{"formula": "interstitial oxygen in amorphous indium gallium zinc oxide (In:Ga:Zn = 1:1:2)", "case": "site hosting a peroxide anion at net defect charge 0, cation–O distances 1.93 Å (Ga) and 2.04 Å (Zn) for one atom, 1.89 Å (Ga) and 1.97 Å (Zn) for the other", "xc": "DD-PBE0", "remark": "a learned potential made the glass; not checked against measurements, and a related check on crystals missed; one site in one model; includes a lasting rearrangement of the glass", "charge-state transition level (0/2-) under the CBM [eV]": 1.79, "charge-state transition level (0/2-) referenced to the VBM [eV]": 1.62}
{"formula": "single H substituting for one O in amorphous In–Sn oxide of composition In:Sn = 9:1", "case": "site average", "xc": "DD-PBE0", "remark": "a learned potential made the glass; not checked against measurements; some of its traps are shallow in r2SCAN, and may ionise in a larger cell; leaves out sites that trap nothing; at some sites another trap is over 1 eV lower", "charge-state transition level (+/-) under the CBM [eV]": -1.33, "depth of the ε(+1/-1) transition level below the CBM, after any downhill hop at each charge [eV]": -1.37}
{"formula": "P on N's site beside a vacancy of N in free-standing monolayer h-BN", "xc": "rev-vdW-DF2", "remark": "the conduction band edge is a weakly bound state; such values missed their lab check", "donor ionization energy (+/0) [eV]": 3.35, "charge-state transition level (0/-) under the CBM [eV]": 1.29}
{"formula": "hydrogen interstitial defect in a-In-W-O, In/W = 14/1", "case": "number of atoms: 156, sample index: 2", "xc": "r²SCAN", "remark": "a learned potential made the glass; not checked against measurements; the RPA puts such levels lower in energy; the trap may ionise in a larger cell", "E_CBM − ε(+1/-1), each charge state in its own ground-state site [eV]": -0.75}
{"formula": "interstitial O in amorphous In-Ga oxide (In:Ga = 3:1)", "case": "at a site where it rests at charge 0 as a peroxide ion, with O bonded to Ga at 2.07 Å, In at 2.25 Å, In at 2.61 Å, and O bonded to In at 2.05 Å, In at 2.19 Å", "xc": "HSE06 (relaxed in HSE06)", "remark": "a learned potential made the glass; not checked against measurements, and a related check on crystals missed; one site in one model; a lower form of another sort isn't counted", "charge-state transition level (0/-) under the CBM [eV]": 0.36, "acceptor ionization energy (0/-) [eV]": 1.98}
{"formula": "O-site vacancy in amorphous quaternary Ga–Sn–Zn–O, Ga:Sn:Zn = 1:2:4", "case": "site-averaged (3 sites), O site coordinated by 1 Sn + 3 Zn", "xc": "HSE06", "remark": "a learned potential made the glass; not checked against measurements; the RPA puts such levels lower in energy; some of its traps are shallow in r2SCAN, and may ionise in a larger cell", "charge-state transition level (2+/0) under the CBM [eV]": 0.18, "depth of the ε(+2/0) transition level below the CBM, after any downhill hop at each charge [eV]": 0.20, "thermodynamic +2/0 transition level measured down from the CBM, both charges on a single site [eV]": 0.18}
{"formula": "an interstitial O2 molecule in amorphous In-Zn oxide (In:Zn = 1:1)", "case": "at a site beside a void where it rests at charge 0 as a triplet O2 molecule, with O bonded to In at 2.58 Å, and O bonded to Zn at 2.19 Å", "xc": "HISS", "remark": "a learned potential made the glass; not checked against measurements, and a related check on crystals missed; one site in one model; includes a lasting rearrangement of the glass", "charge-state transition level (-/2-) under the CBM [eV]": 0.52}
{"formula": "N-doped amorphous Ga-Zn-O (one N_O, Ga:Zn = 1:2)", "case": "on a fourfold-coordinated O site with Ga (1.89, 1.95 Å) and Zn (2.09, 2.15 Å) neighbors in the defect-free host", "xc": "r²SCAN", "remark": "a learned potential made the glass; not checked against measurements, and a related check on crystals missed; the RPA puts such levels lower in energy; one site in one model; may include the glass's own relaxation", "charge-state transition level (+/-) under the CBM [eV]": 0.63}
{"formula": "interstitial oxygen in amorphous indium gallium zinc oxide (In:Ga:Zn = 3:1:2)", "case": "site hosting a peroxide anion at net defect charge 0, cation–O distances 1.86 Å (Ga) and 2.27 Å (In) for one atom, 2.02 Å (Zn) and 2.32 Å (In) for the other", "xc": "HSE06", "remark": "a learned potential made the glass; not checked against measurements, and a related check on crystals missed; the RPA puts such levels lower in energy; one site in one model", "charge-state transition level (0/2-) under the CBM [eV]": 0.59}
{"formula": "interstitial hydrogen in amorphous indium silicon zinc oxide (In:Si:Zn = 3:1:2)", "case": "number of atoms: 145, sample index: 4", "xc": "HISS", "remark": "a learned potential made the glass; not checked against measurements", "Ec − E(+1/-1) between the ground-state sites of the two charge states (q = -1: hydride only) [eV]": -0.34, "E_CBM − ε(+1/-1), each charge state in its own ground-state site [eV]": -0.16}
{"formula": "3R-MoS2", "case": "silicon-on-sulfur substitution (SiS), Wyckoff 3a site, 3-fold coordinated by Mo, mean neighbour distance 2.40 Å", "xc": "DD-RSH-CAM", "remark": "a lower state may be missing", "charge-state transition level (-/2-) under the CBM [eV]": 0.34}
{"formula": "hydrogen interstitial defect in a-In-Ti-O, In/Ti = 5/1", "case": "site average", "xc": "HISS", "remark": "a learned potential made the glass; not checked against measurements; single trapped electrons weren't searched, and may be lower in hybrids", "(+1/-1) transition level below the conduction band minimum (only hydride configurations counted for charge -1) [eV]": -0.57}
{"formula": "V_OH defect (one H inside an O vacancy) in a-In-Al-Zn-O with In:Al:Zn = 3:1:2", "case": "site average", "xc": "HSE06 (relaxed in HSE06)", "remark": "a learned potential made the glass; not checked against measurements; the RPA puts such levels lower in energy; some of its traps are shallow in r2SCAN, and may ionise in a larger cell; at some sites another trap is over 1 eV lower", "charge-state transition level (+/-) under the CBM [eV]": -0.58, "depth of the ε(+1/-1) transition level below the CBM, after any downhill hop at each charge [eV]": -0.76}
{"formula": "oxygen interstitial defect in a-In-Zn-O, In/Zn = 5/1", "case": "where at net charge 0 the defect is a peroxide dumbbell, its two O ends bound to In at 2.12/2.19 Å and 2.18/2.42 Å respectively", "xc": "DD-PBE0", "remark": "a learned potential made the glass; not checked against measurements, and a related check on crystals missed; a single hole may be bound too weakly; one site in one model", "charge-state transition level (-/2-) under the CBM [eV]": 1.19, "charge-state transition level (-/2-) referenced to the VBM [eV]": 1.42}
{"formula": "single H substituting for one O in amorphous In–W oxide of composition In:W = 5:1", "case": "site average", "xc": "DD-PBE0", "remark": "a learned potential made the glass; not checked against measurements; single trapped electrons weren't searched, and may be lower in hybrids; some of its traps are shallow in r2SCAN, and may ionise in a larger cell", "charge-state transition level (+/-) under the CBM [eV]": -0.06, "depth of the ε(+1/-1) transition level below the CBM, after any downhill hop at each charge [eV]": -0.20}
{"formula": "a-InGaZnO4 (cooled at 270 K/ps) with interstitial H", "case": "site average", "xc": "DD-PBE0", "remark": "a learned potential made the glass; not checked against measurements; some of its traps are shallow in r2SCAN, and may ionise in a larger cell", "charge-state transition level (+/-) under the CBM [eV]": -0.16, "depth of the ε(+1/-1) transition level below the CBM, after any downhill hop at each charge [eV]": -0.14}
{"formula": "H-for-S substitution in a freestanding 1T-phase PtS2 monolayer", "xc": "rev-vdW-DF2", "remark": "such values missed their lab check", "charge-state transition level (0/-) under the CBM [eV]": 0.30}
{"formula": "N-doped amorphous Ga-Zn-O (one N_O, Ga:Zn = 2:1)", "case": "at an O position whose bonds measured 1.80 and 1.84 Å to Ga and 2.13 Å to Zn before the defect was introduced", "xc": "HSE06", "remark": "a learned potential made the glass; not checked against measurements, and a related check on crystals missed; the RPA puts such levels lower in energy; one site in one model", "charge-state transition level (+/-) under the CBM [eV]": 1.36}
{"formula": "H-for-Se substitution in a freestanding 1T-phase PtSe2 monolayer", "xc": "rev-vdW-DF2", "remark": "such values missed their lab check", "charge-state transition level (0/-) under the CBM [eV]": 0.16}
{"formula": "interstitial oxygen in amorphous indium gallium zinc oxide (In:Ga:Zn = 1:4:1)", "case": "where, in charge state 0, a peroxide bond joins an O lying 1.94 Å from Ga and 2.22 Å from In to an O lying 1.93 and 2.27 Å from two Ga atoms", "xc": "r²SCAN", "remark": "a learned potential made the glass; not checked against measurements, and a related check on crystals missed; the RPA puts such levels lower in energy; one site in one model", "charge-state transition level (0/2-) under the CBM [eV]": 1.41}
{"formula": "interstitial hydrogen in amorphous indium tin zinc oxide (In:Sn:Zn = 4:1:1)", "case": "site average", "xc": "HSE06", "remark": "a learned potential made the glass; not checked against measurements; the RPA puts such levels lower in energy", "(+1/-1) transition level below the conduction band minimum (only hydride configurations counted for charge -1) [eV]": -1.37}
{"formula": "O-site vacancy in amorphous quaternary In–Ga–Zn–O, In:Ga:Zn = 2:1:2", "case": "number of atoms: 161, sample index: 1", "xc": "HSE06 (relaxed in HSE06)", "remark": "a learned potential made the glass; not checked against measurements; the RPA puts such levels lower in energy", "E_CBM − ε(+2/0), each charge state in its own ground-state site [eV]": -0.59}
{"formula": "CuAu-ordered GaAlAs2", "sg": "P-4m2", "case": "Zr on Al's site, an ordered alloy", "xc": "DD-RSH-CAM", "remark": "less sure for a partly filled d or f shell; a charge may not be stable; this method missed its lab check", "charge-state transition level (0/-) under the CBM [eV]": 0.04}
{"formula": "ferroelectric LiNbO3", "sg": "R3c", "case": "Zn on Li's site", "xc": "DD-RSH-CAM", "remark": "this method missed its lab check", "donor ionization energy (+/0) [eV]": 0.92}
{"formula": "trigonal Te", "sg": "P3121, #152", "case": "fluorine interstitial defect (F(i))", "xc": "DD-RSH-CAM", "remark": "an unsure finite-size correction; a lower state may be missing; spin-orbit coupling matters here, and is left out; this method missed its lab check", "charge-state transition level (+/-) under the CBM [eV]": 0.12}
{"formula": "Cl-doped amorphous Ga-Zn-O (one Cl_O, Ga:Zn = 1:1)", "case": "at an O position whose bonds measured 1.86 and 1.87 Å to Ga and 1.93 Å to Zn before the defect was introduced", "xc": "HSE06 (relaxed in HSE06)", "remark": "a learned potential made the glass; not checked against measurements; one site in one model; the ion has left its site, so it's more like an interstitial near a neutral vacancy", "charge-state transition level (+/-) under the CBM [eV]": -0.28}
{"formula": "hydrogen interstitial defect in a-In-Ge-O, In/Ge = 5/1", "case": "site average", "xc": "HSE06", "remark": "a learned potential made the glass; not checked against measurements; the RPA puts such levels lower in energy", "(+1/-1) transition level below the conduction band minimum (only hydride configurations counted for charge -1) [eV]": -1.31}
{"formula": "interstitial H in amorphous In-Sn oxide (In:Sn = 5:1)", "case": "mean over samples", "xc": "HISS", "remark": "a learned potential made the glass; not checked against measurements", "Ec − E(+1/-1) between the ground-state sites of the two charge states (q = -1: hydride only) [eV]": -1.08}
{"formula": "oxygen interstitial defect in a-In-Ga-O, In/Ga = 1/5", "case": "where at net charge 0 the defect is a peroxide dumbbell, its two O ends bound to Ga at 1.97/2.01 Å and 1.92/2.02 Å respectively", "xc": "HISS", "remark": "a learned potential made the glass; not checked against measurements, and a related check on crystals missed; a single hole may be bound too weakly; one site in one model; includes a lasting rearrangement of the glass; a lower form of another sort isn't counted", "charge-state transition level (-/2-) under the CBM [eV]": 3.10, "charge-state transition level (-/2-) referenced to the VBM [eV]": 0.94}
{"formula": "self-trapped holes (a peroxide at charge +2) in amorphous Ga-Zn oxide (Ga:Zn = 5:1)", "case": "average over sites at the VBM", "xc": "HSE06 (relaxed in HSE06)", "remark": "a learned potential made the glass; not checked against measurements, and a related check on crystals missed", "charge-state transition level (2+/0) under the CBM [eV]": 2.57, "charge-state transition level (2+/+) under the CBM [eV]": 2.28, "donor ionization energy (+/0) [eV]": 2.86, "charge-state transition level (2+/0) referenced to the VBM [eV]": 0.89, "charge-state transition level (2+/+) referenced to the VBM [eV]": 1.18, "charge-state transition level (+/0) referenced to the VBM [eV]": 0.59}
{"formula": "oxygen interstitial defect in a-Ga-Zn-O, Ga/Zn = 1/5", "case": "where at net charge 0 the defect is a peroxide dumbbell, its two O ends bound to Zn at 2.02/2.03/2.10 Å and 1.96/2.16 Å respectively", "xc": "HSE06 (relaxed in HSE06)", "remark": "a learned potential made the glass; not checked against measurements, and a related check on crystals missed; one site in one model; a lower form exists; includes a lasting rearrangement of the glass", "charge-state transition level (-/2-) under the CBM [eV]": 1.29, "charge-state transition level (0/2-) referenced to the VBM [eV]": 1.45, "charge-state transition level (-/2-) referenced to the VBM [eV]": 1.22}
{"formula": "interstitial O in amorphous In-Ga-Zn oxide (In:Ga:Zn = 1:3:2)", "case": "at a site where it rests at charge 0 as a peroxide ion, with O bonded to Ga at 1.94 Å, Ga at 2.12 Å, and O bonded to Zn at 2.02 Å, Ga at 2.16 Å, Zn at 2.19 Å", "xc": "HSE06 (relaxed in HSE06)", "remark": "a learned potential made the glass; not checked against measurements, and a related check on crystals missed; one site in one model; a lower form of another sort isn't counted", "charge-state transition level (0/-) under the CBM [eV]": 1.51, "charge-state transition level (-/2-) under the CBM [eV]": 1.97, "acceptor ionization energy (0/-) [eV]": 1.32, "charge-state transition level (-/2-) referenced to the VBM [eV]": 0.86}